Calculated properties

Q: What does r2SCAN meta-GGA give for Ca and Ti co-doped wurtzite AlN (12.5% and 12.5% of cation sites, respectively) (stress-free, one quasi-random Al36Ca6Ti6N48 cell, single domain) (remark: the same calculation in r2SCAN+rVV10 missed its lab check)?
A: The piezo coefficient d33 is 8.9 pm/V, the piezo coefficient d31 is -3.4 pm/V, the piezo coefficient d15 is -2.8 pm/V and the d33,f (clamped film, along c) is 6.07 pm/V.

Task: estimate the r2SCAN + spin-orbit coupling result for orthorhombic ZnPtSc (Cmcm) (r2SCAN structure, axes a < c < b).
Answer: average Fermi velocity 6.09 ×10⁵ m/s

Task: estimate the PBEsol (partly with r2SCAN force constants) + T-matrix and Boltzmann transport result for substitutional C on the O site in alpha-Al2O3 (charge -2, no free-carrier scattering, 1e20 defects/cm³, 300 K, relaxation-time approximation) (remark: the same calculation in r2SCAN missed its lab check on dopants that give free carriers; the defect's scattering is probably a little low; the change in the bonds probably reaches beyond the atoms calculated).
Answer: frequency below which phonons carry 50% of the heat 4.3 THz and phonon mean-free-path threshold below which 50% of heat conduction occurs 58 nm

Q: What does optB88-vdW//rev-vdW-DF2 give for an adlayer of atomic Cl on Al/Ir-terminated IrAl(110) (1.02 nm² cell) (remark: not checked against measurements)?
A: The mean energy of formation per adsorbate from Cl2(g) at 1.0 per nm² is -1.89 eV, the mean energy of formation per adsorbate from Cl2(g) at 2.9 per nm² is -1.95 eV, the mean energy of formation per adsorbate from Cl2(g) at 4.9 per nm² is -1.96 eV, the mean energy of formation per adsorbate from Cl2(g) at 5.9 per nm² is -1.97 eV, the mean energy of formation per adsorbate from Cl2(g) at 6.8 per nm² is -1.94 eV and the mean energy of formation per adsorbate from Cl2(g) at 7.8 per nm² is -1.92 eV.

Q: What does r2SCAN+rVV10 give for the reaction HfCl4 → HfCl3* + Cl* (dissociative adsorption) on molybdenum (110) surface with half a monolayer of oxygen adsorbed in three-fold hollows in a (2×1) pattern (1.12 nm² cell) (remark: not checked against measurements; other bonds change too)?
A: The ΔE_rxn from the separated reactants to the product is -2.81 eV.

Q: What does r2SCAN+rVV10 give for the reaction Ru(EtCp)(dmpd) → C14H19Ru* + H* (by C-H scission; Ru(EtCp)(dmpd) = (2,4-dimethylpentadienyl)(ethylcyclopentadienyl)ruthenium) on bare (111) face of copper (0.88 nm² cell) (remark: crowded by its periodic images)?
A: The qB(reacting Cu, TS) from Bader charge analysis is 0.21 e, the qB(reacting C, TS) from Bader charge analysis is -0.31 e and the qB(reacting H, TS) from Bader charge analysis is -0.09 e.

Q: What does r2SCAN+rVV10 give for a bilayer of α-In2Se3-type In2S3 (fourfold side down) on α-In2Se3-type In2S3 (fourfold side up) midway between AcBbA BcCaB and AcBbA CaAbC stacking (sites lettered from the bottom, anions in capitals) (remark: not checked against measurements; a layer's own planes slip at some shifts, so it may keep its form only by symmetry)?
A: The ΔE relative to AcBbA BcCaB stacking is 20.21 meV per unit cell and the interlayer separation measured between the facing planes of atoms is 3.165 Å.

Task: estimate the transition-state theory on r2SCAN+rVV10 result for the reaction O-H* + MoCl5 → O-MoCl4* + HCl at a full inhibitor layer of bis(dimethylamino)dimethylsilane (bound by SiMe2(NMe2)2 + H* → SiC4H12N* + C2H7N; 0.7 per nm²) on methylated a-SiO2 slab modeling SiOCH, bearing 2.8 Si-CH3 groups and 1.4 OH groups per nm² (1.45 nm² cell, gas at 10 Pa) (remark: not checked against measurements; its electronic state is in doubt; one patch of a glass that a learned potential made; the adsorbed precursor is ionized, so this holds only at about one per cell; the slab may have a lower form; with estimated vibrations).
Answer: Arrhenius activation energy at 400 °C, relative to the adsorbed state 2.26 eV, log10 of the first-order pre-exponential factor for reaction of the adsorbed species in s⁻¹ at 400 °C 11.8 and log k (base 10, k in s⁻¹) for the surface reaction from the adsorbed state at 400 °C -5.1

Task: estimate the r2SCAN+rVV10 result for a free-standing (0001) film of 6 cation layers cut from α (corundum, R-3c) Ga2O3 (indexed on a 5.0 × 5.0 × 13.4 Å cell, with 2 H2O taken up on each face per 22 Å² cell) (remark: not checked against measurements).
Answer: mean Bader charge of the cations in cation layer 1, counted inward from the surface and averaged over the two faces 1.95 e, mean Bader charge of the cations in cation layer 2, counted inward from the surface and averaged over the two faces 1.98 e and mean Bader charge of the cations in cation layer 3, counted inward from the surface and averaged over the two faces 1.97 e

Task: estimate the HSE06 on r2SCAN geometries result for a Zn atom (bonded to 4 O; 3.73 Å from the defect) at an O vacancy holding one H (charge +1; as H on metal; the missing O was bonded to 2 In and 1 Zn; nearest metals Zn at 1.8 Å, In at 2.1 Å, Zn at 2.7 Å, In at 2.7 Å and Zn at 2.9 Å) in a-InZnO (In:Zn = 1:3) (remark: such values missed their lab check; a learned potential made the glass; includes a lasting rearrangement of the glass).
Answer: ⁶⁷Zn quadrupole coupling constant (C_Q) 20.1 MHz

Q: What does ωB97M-V//ωB97X-D3(BJ) give for the gas-phase dissociative electron attachment e⁻ + EtCp → C5H4 (SMILES [C]1C=CC=C1) + C2H5⁻ (parent molecule: ethylcyclopentadienyl radical) (remark: not checked against measurements)?
A: The thermochemical onset at 0 K is 4.70 eV.

Q: What does harmonic transition-state theory on r2SCAN+rVV10//rev-vdW-DF2 give for the reaction CHOH* → CH* + OH* on Si-terminated C54-TiSi2(111) (remark: the same calculation in rev-vdW-DF2 missed its lab check on barriers)?
A: The decadic logarithm of the forward rate coefficient in s⁻¹ at 200 °C is 8.9, the decadic logarithm of the forward rate coefficient in s⁻¹ at 300 °C is 9.7, the decadic logarithm of the forward rate coefficient in s⁻¹ at 400 °C is 10.2 and the log10 of the backward rate constant in site⁻¹ s⁻¹ at 300 °C and unit coverages is -5.8.

Q: What does r2SCAN+rVV10 give for a gain peak (mostly the N-H stretch of hydrogen-bonded NH bonded to three Al) in the infrared difference spectrum (after less before, reacting groups only, field normal to the surface, 20 cm-1 line width) of the step N-H* + HfCl4 → N-HfCl3* + HCl on AlN(10-10), with one NH2 on each top Al and one H on each top N (0.9 nm² cell) (remark: not checked against measurements; noisy force constants; the product may have lower forms)?
A: The gain in integrated IR intensity per cell, taken as that of one line of matching height is 32 km/mol.

Task: estimate the r2SCAN meta-GGA result for a free-standing 0.78 nm thick (111) film of RuAl (Pm-3m) (9 atomic layers, both faces Al-terminated, with 6.5 H atoms/nm² adsorbed in an ordered layer on the top face, 300 K, current along [10-1]) (remark: not checked against measurements).
Answer: ballistic conductance normalised to width 5.79 G₀/nm, conductance per unit cross-section in the ballistic limit 0.579 ×10¹⁵ S/m², ballistic conductance per area normalized to the bulk value 0.425, ratio of electrical conductivity to that of the bulk for a common constant relaxation time 0.279 and fraction of the adsorbate-free film's ballistic conductance along the same lattice direction 1.17

Q: What does LAK on r2SCAN geometries give for an O atom (bonded to 2 Ga and 1 Zn; 3.46 Å from the defect) at interstitial H (charge +1; as a hydroxyl; nearest metals Zn at 2.4 Å, Ga at 2.6 Å, Ga at 2.6 Å, In at 3.1 Å and Zn at 3.2 Å) in low-density a-InGaZnO4 (ρ = 5.53 g/cm³) (remark: such values missed their lab check; a learned potential made the glass)?
A: The ¹⁷O quadrupole coupling C_Q (eQV_zz/h) is -4.93 MHz.

Q: What does r2SCAN ΔSCF on r2SCAN+rVV10 geometries give for a C atom (in C5H5Ru; bonded to H, 2 C and Ru; one of 5 alike) of the adsorbed product of the step RuCp2 → Ru(C5H5)* + C5H5* on O-precovered Ru(0001) (0.25 ML, hcp sites, 2×2) (coverage 0.99 per nm²) (remark: not checked against measurements; the product may have lower forms)?
A: The vacuum-referenced C 1s binding-energy shift (work function of the adsorbate-free surface added) vs. C bonded to H, 2 C and Ru in gas-phase bis(cyclopentadienyl)ruthenium is -0.34 eV, the initial-state part of the C 1s shift (relative to C bonded to H, 2 C and Ru in gaseous RuCp2, after adding the adsorbate-free surface's work function) is 1.79 eV and the final-state (screening) part of the C 1s shift (relative to C bonded to H, 2 C and Ru in gaseous RuCp2, after adding the adsorbate-free surface's work function) is -2.13 eV.

Task: estimate the non-spin-polarized r2SCAN+rVV10//rev-vdW-DF2 result for the reaction CH2CO* → CH2C* + O* on Rh(111) (remark: the same calculation in rev-vdW-DF2 missed its lab check; these minima needn't be the lowest).
Answer: forward barrier height from the neighbouring reactant-side minimum to the transition state 1.402 eV and intrinsic reverse barrier from the local minimum adjoining the transition state on the product side 1.439 eV

Q: What does r2SCAN+rVV10 give for a slab model of the tetragonal ZrO2 (101) surface (P42/nmc, free-standing, 3 cation layers) (indexed on a 3.6 × 3.6 × 5.2 Å cell, bare) (remark: this method missed its lab check)?
A: The Δd_1,2/d_bulk (cation layers counted from the surface, average of both surfaces) is -1.8 %.

Q: What does r2SCAN-D4//PBE0-D3(BJ) give for the gas-phase reaction IrCl4 → IrCl3 + Cl (remark: not checked against measurements; a ground state's spin is unsure)?
A: The bond dissociation enthalpy at 298 K is 264.2 kJ mol⁻¹.

Q: What does r2SCAN ΔSCF on r2SCAN+rVV10 geometries give for an O atom (bonded to C, and to 2 Hf of the surface) of intact adsorbed acetone on amorphous HfO2 surface with OH at an areal density of 6.7 nm⁻² (coverage 0.84 per nm²) (remark: its lab check passed, but had no case like this; one small patch, and a learned potential made the glass; a bond of the surface opens)?
A: The O 1s binding energy (referenced to the vacuum level of the adsorbate-free surface, calibrated to one measured line) is 535.80 eV, the XPS chemical shift of O 1s from the substrate component is 1.45 eV, the initial-state contribution to the O 1s core-level shift relative to the substrate peak is 0.80 eV and the O 1s core-level shift from the substrate line (final-state part only) is 0.65 eV.

Q: What does r2SCAN+rVV10 + spin-orbit coupling give for Ga-substitutional Cd in freestanding ML GaS (remark: such values missed their lab check)?
A: The ε(+/0) − Ev is 0.15 eV, the Ec − ε(+/0) is 2.65 eV, the vacuum-referenced (+1/0) charge transition level is -6.34 eV, the ε(0/−) − Ev is 0.95 eV, the Ec − ε(0/−) is 1.86 eV and the vacuum-referenced (0/-1) charge transition level is -5.54 eV.

Task: estimate the r2SCAN meta-GGA result for an O atom (bonded to 3 Ga and 1 Zn; to 2 Ga and 1 Zn without the defect; 3.16 Å from the defect) at an O vacancy holding one H (charge -1; as H on metal; the missing O was bonded to 2 Ga and 1 Zn; nearest metals Ga at 1.4 Å, Zn at 1.5 Å, Ga at 2.1 Å, Zn at 3.1 Å and Ga at 3.3 Å) in a-GaZnO (Ga:Zn = 2:1) (remark: not checked against measurements; a learned potential made the glass; metals trap two of the electrons, and in HSE06 such forms are almost never as stable as charge +1; without the cell's charged background, about 0.2 eV higher per unit of positive charge; with the core hole its sign may differ).
Answer: initial-state O 1s core-level shift (CLS) from the mean O binding energy in the defect-free film -0.01 eV and initial-state ΔBE(O 1s) vs. the same atom without the defect -0.33 eV

Task: estimate the HSE06 hybrid DFT result for Ti on Ge's site in diamond-cubic Ge (Fd-3m) (net spin 1 μB at charge -1 and 2 μB at charge -2, in a metastable form at charge -1) (remark: it has rearranged away from the named sites; a lower state was found; one charge would lose its carrier to a band; this level is far from its measurements).
Answer: generalized coordinate change ΔQ, charge states -1/-2 2.07 amu^½ Å and maximum displacement of any atom between the q = -1 and q = -2 geometries 0.09 Å

Task: estimate the rev-vdW-DF2//r2SCAN+rVV10 result for the reaction HF(g) → HF(surface, split or whole) on HF-covered Si(100), 0.8 molecules/nm² adsorbed on the clean p(2×2) buckled-dimer reconstruction (1.18 nm² cell) (remark: r2SCAN+rVV10 missed its lab check on metals).
Answer: mean energy change of the reaction on going from zero to this coverage -2.81 eV

Task: estimate the r2SCAN-D4/SMD//B3LYP-D4 result for the Si–O bond-breaking reaction of Si(OSiH3)(OH)2-OSiH3 (SiO2 cluster model) in water with NH2OH as the O-nucleophile (3 further explicit waters, etchant at 1 mol/L, associative path) (remark: this method missed its lab check).
Answer: ΔG(separated reactants → reactant complex) at 25 °C 12.4 kJ mol⁻¹, activation free energy from the separated reactants to the first transition state (Si–O bond formation) at 25 °C 39.6 kJ mol⁻¹, relative Gibbs energy of the intermediate adduct (25 °C, separated reactants taken as zero) 32.5 kJ mol⁻¹, Gibbs energy at 25 °C of the second transition state, where the silicon–oxygen bond breaks, referenced to infinitely separated reactants 81.6 kJ mol⁻¹ and relative Gibbs energy of the post-reaction complex (25 °C, separated reactants as zero) 34.9 kJ mol⁻¹

Task: estimate the r2SCAN+rVV10 result for O3 adsorbed on θ-TaN(0001), with a full layer of NH in the places of the next N (coverage 1.12 per nm², intact) (remark: an idealized termination; at best metastable, as a reacted form is lower in r2SCAN+rVV10).
Answer: surface distortion energy 0.16 eV, ΔE_def of the adsorbate 0.24 eV, interaction term of the adsorption energy, with adsorbate and surface in their deformed geometries -1.71 eV, E_ads,nl (nonlocal dispersion part of the adsorption energy) -0.16 eV, change in vibrational zero-point energy (ZPE) due to adsorption 0.02 eV and highest harmonic ν̃ of the adsorbate 1020 cm⁻¹

Task: estimate the HSE06 hybrid DFT result for rock-salt YS (Fm-3m) (r2SCAN structure).
Answer: resistivity–mean free path product, constant-λ approximation 10.1 ×10⁻¹⁶ Ω m²

Q: What does B2GP-PLYP-D3(BJ)//ωB97X-D3(BJ) give for gaseous Nb(NMe2)⁺ (quartet, cation of: (dimethylamido)niobium) (remark: the doublet is spin-contaminated, so the true gap may differ much)?
A: The E_elec(S = 1/2) − E_elec(S = 3/2) is 0.53 eV.

Q: What does B2GP-PLYP-D3(BJ)//ωB97X-D3(BJ) give for dissociative electron capture by gaseous Si(OH)4 to form the Si(OH)3⁻ anion and neutral OH (remark: not checked against measurements)?
A: The thermochemical onset at 0 K is 4.57 eV.

Q: What does TASK on r2SCAN geometries give for heavily chlorine-doped β-Ga2O3 (C2/m) with dopants occupying 2.78% of the oxygen sites (1.6×10²¹ atoms/cm³) (periodic array of neutral dopants, site beside 3 Ga (1 of them tetrahedral), at the undoped r2SCAN lattice, site symmetry m, no spin-orbit coupling) (remark: not checked against measurements)?
A: The rms electron–impurity matrix element times supercell volume at momentum transfer 0.67 Å⁻¹, 1.21 eV from the band edge is 36 eV Å³.

Q: What does r2SCAN meta-GGA give for F on O's site next to a vacancy of O in HfZrO4 (Pc) (polar orthorhombic phase, Hf and Zr in alternate (001) planes, charge +1, on the O site with 2 Hf at 2.12 to 2.24 Å and 2 Zr at 2.15 to 2.26 Å and the O site with 2 Hf at 2.04 to 2.13 Å and 1 Zr at 2.17 Å, atom: F with 2 Hf at 2.15 to 2.28 Å, 1 Zr at 2.31 Å and 5 O at 2.49 to 2.71 Å, part of the defect)?
A: The net Bader charge on F in the ground state is -0.81 e.

Q: What does r2SCAN meta-GGA give for Si diffusion by exchange with a vacancy in hexagonal NbN (P-6m2) (on N's site, paired with a vacancy of N) (remark: not checked against measurements; activation energies built on it missed their lab check)?
A: The Em in the (001) plane is 3.76 eV, the Em (3D), upper bound is 5.88 eV and the highest saddle-point energy for solute jumps, relative to the most stable solute–vacancy pair is 2.29 eV.